DFT results

compound  functional  remark  result
platinum diselenide/tin disulfide vdW heterojunction  HSE06 with r2SCAN's spin-orbit shift  -  calculated energy gap of SnS2 2.457 eV; calculated energy gap of PtSe2 1.741 eV
hafnium diselenide/MoSi2N4 vdW heterojunction  HSE06 with r2SCAN's spin-orbit shift  -  calculated energy gap of MoSi2N4 2.396 eV; calculated energy gap of HfSe2 1.132 eV
mercuric iodide/gallium(II) sulfide vdW heterojunction  HSE06 with r2SCAN's spin-orbit shift  -  calculated energy gap of GaS 3.297 eV; calculated energy gap of HgI2 2.560 eV
Sb2Te3 on phosphorene  HSE06 with r2SCAN's spin-orbit shift  -  calculated energy gap of phosphorene 1.554 eV; calculated energy gap of Sb2Te3 0.718 eV
WSSe/molybdenum sulfide selenide vdW heterojunction  HSE06 with r2SCAN's spin-orbit shift  -  calculated energy gap of MoSeS 1.938 eV; calculated energy gap of WSSe 1.904 eV
PtTeS/WTeSe vdW heterojunction  HSE06 with r2SCAN's spin-orbit shift  unreliable, as it has next to no gap  calculated energy gap of WTeSe 1.493 eV; calculated energy gap of PtTeS 1.230 eV
In2Se3-tet/MoSeTe vdW heterojunction  HSE06 with r2SCAN's spin-orbit shift  -  calculated energy gap of MoSeTe 1.592 eV; calculated energy gap of In2Se3-tet 1.504 eV
titanium nitride bromide/zirconium nitride bromide vdW heterojunction  HSE06 with r2SCAN's spin-orbit shift  -  calculated energy gap of ZrNBr 2.579 eV; calculated energy gap of TiNBr 1.597 eV
GaS on SnSe  HSE06 with r2SCAN's spin-orbit shift  -  calculated energy gap of SnSe 1.510 eV; calculated energy gap of GaS 3.297 eV
WTeSe on WTe2  HSE06 with r2SCAN's spin-orbit shift  -  calculated energy gap of WTe2 1.139 eV; calculated energy gap of WTeSe 1.493 eV
arsenene/tin diselenide vdW heterojunction  HSE06 with r2SCAN's spin-orbit shift  -  calculated energy gap of SnSe2 1.452 eV; calculated energy gap of arsenene 2.117 eV
Mo0.5W0.5Te2/molybdenum sulfide selenide vdW heterojunction  HSE06 with r2SCAN's spin-orbit shift  -  calculated energy gap of MoSeS 1.938 eV; calculated energy gap of Mo0.5W0.5Te2 1.286 eV
tin diselenide/Mo0.5W0.5Te2 vdW heterojunction  HSE06 with r2SCAN's spin-orbit shift  unreliable, as it has next to no gap  calculated energy gap of Mo0.5W0.5Te2 1.286 eV; calculated energy gap of SnSe2 1.452 eV
molybdenum diselenide/PbFI vdW heterojunction  HSE06 with r2SCAN's spin-orbit shift  -  calculated energy gap of PbFI 2.774 eV; calculated energy gap of MoSe2 1.795 eV
PtSe2 on MoTeS  HSE06 with r2SCAN's spin-orbit shift  -  calculated energy gap of MoTeS 1.490 eV; calculated energy gap of PtSe2 1.741 eV
Sb2Te2Se on PtSe2  HSE06 with r2SCAN's spin-orbit shift  -  calculated energy gap of PtSe2 1.741 eV; calculated energy gap of Sb2Te2Se 0.762 eV
WTeSe/palladium disulfide vdW heterojunction  HSE06 with r2SCAN's spin-orbit shift  -  calculated energy gap of PdS2 2.214 eV; calculated energy gap of WTeSe 1.493 eV
Mo0.5W0.5S2 on MoTe2  HSE06 with r2SCAN's spin-orbit shift  -  calculated energy gap of MoTe2 1.367 eV; calculated energy gap of Mo0.5W0.5S2 2.051 eV
tin diselenide/germanium diiodide vdW heterojunction  HSE06 with r2SCAN's spin-orbit shift  -  calculated energy gap of GeI2 2.665 eV; calculated energy gap of SnSe2 1.452 eV
BiOI on In2Se3-oct  HSE06 with r2SCAN's spin-orbit shift  -  calculated energy gap of In2Se3-oct 1.504 eV; calculated energy gap of BiOI 2.015 eV
Mo0.25W0.75S2 on In2Se3-oct  HSE06 with r2SCAN's spin-orbit shift  -  calculated energy gap of In2Se3-oct 1.504 eV; calculated energy gap of Mo0.25W0.75S2 2.048 eV
MoSTe/MoTeSe vdW heterojunction  HSE06 with r2SCAN's spin-orbit shift  -  calculated energy gap of MoTeSe 1.592 eV; calculated energy gap of MoSTe 1.490 eV
WS2 on PtTe2  HSE06 with r2SCAN's spin-orbit shift  -  calculated energy gap of PtTe2 0.646 eV; calculated energy gap of WS2 2.044 eV
WSi2N4 on BiI3  HSE06 with r2SCAN's spin-orbit shift  -  calculated energy gap of BiI3 2.164 eV; calculated energy gap of WSi2N4 2.730 eV